Crystal; Space group; Theory; Mean distance from the Ir site to its 6 nearest neighbours [Å]
MoIrSe2Te2; P2/m; PBE; 2.621
NaLiIr2O4; P2/m; PBE; 2.101